First-principles data

- Cu3SiO4 (No. 121), (114) slab, terminated by O over 2 Cu and, on the other side, terminated by 2 O over CuSiO: DFT (r2SCAN) mean surface excess energy per unit area 0.73 J m⁻², mean direction-averaged surface stress (tensile positive) 0.3 N/m
- SrAu2ZnSn (No. 119), (101) slab, terminated by Zn over Au and, on the other side, terminated by Sr over Sn: DFT (r2SCAN) mean surface excess energy per unit area 0.81 J m⁻², mean direction-averaged surface stress (tensile positive) -0.2 N/m
- Zr3Ta3N (No. 227), (110) slab, terminated by 2 Zr over TaN and, on the other side, terminated by Ta over Zr2Ta3N: DFT (r2SCAN) mean surface excess energy per unit area 2.04 J m⁻², mean direction-averaged surface stress (tensile positive) 2.2 N/m
- Cu3FeS4 (No. 121), (101) slab, terminated by Cu over S, Cu, S and Fe and, on the other side, terminated by S over Cu, S and Fe: DFT (r2SCAN) mean surface excess energy per unit area 0.63 J m⁻², mean direction-averaged surface stress (tensile positive) 0.0 N/m
- YCr2Si2 (No. 139), (001) slab, terminated by Y over Si and, on the other side, terminated by Si over 2 Cr: DFT (r2SCAN) mean surface excess energy per unit area 2.09 J m⁻², mean direction-averaged surface stress (tensile positive) -0.5 N/m
- Cu3TaTe3Se (No. 160), (10-11) slab, terminated by a half-occupied layer of Cu over Te and, on the other side, terminated by a half-occupied layer of Cu over 2 Te: r2SCAN+rVV10 mean surface excess energy per unit area 0.56 J m⁻², mean direction-averaged surface stress (tensile positive) 0.0 N/m
- Ti4CO (No. 109), (101) slab, terminated by Ti over Ti2O, Ti and C and, on the other side, terminated by O over Ti and Ti2C: DFT (r2SCAN) mean surface excess energy per unit area 2.12 J m⁻², mean direction-averaged surface stress (tensile positive) 1.0 N/m
- antiperovskite La3AlN (Pm-3m), (100) surface, ending in LaAl over La2N and, on the other side, ending in La2N over LaAl: r2SCAN+rVV10 mean surface excess energy per unit area 1.02 J m⁻², mean direction-averaged surface stress (tensile positive) 1.1 N/m